First-principles data

1. hexagonal HfIrSn (No. 189): PBE density 14.03 g/cm³, energy above competing phases 21 meV/atom, cohesive energy 6.31 eV/atom, states at Fermi level 0.19 per eV per atom
2. orthorhombic Sb2O3 (No. 56): HSE06 calculated least direct gap 2.91 eV; vs measured: optical gap 3.3 eV (orthorhombic)
3. orthorhombic NaGeVO4 (No. 62): r²SCAN+U density 3.98 g/cm³, energy above competing phases 49 meV/atom
4. hexagonal Ba2CrSbO6 (No. 187): r²SCAN+rVV10 formation energy -2.6 eV per atom
5. tetragonal LiCr2N2 (No. 139): r²SCAN largest atomic moment 2.31 μB, magnetisation 0.00 T, size of the spin polarisation at Fermi level 0.0 %, lead of parallel spins over the best other order -250.6 meV per magnetic atom
6. hexagonal CoB2 (No. 191): r²SCAN largest atomic moment 0.99 μB, magnetisation 0.00 T, size of the spin polarisation at Fermi level 0.0 %, lead of parallel spins over the best other order -26 meV per magnetic atom
7. orthorhombic Cs2LiPO4 (No. 36): r²SCAN calculated least direct gap 5.38 eV
8. rhombohedral ZnReF6 (No. 148): r²SCAN largest atomic moment 1.49 μB, magnetisation 0.00 T, lead of parallel spins over the best other order -1 meV per magnetic atom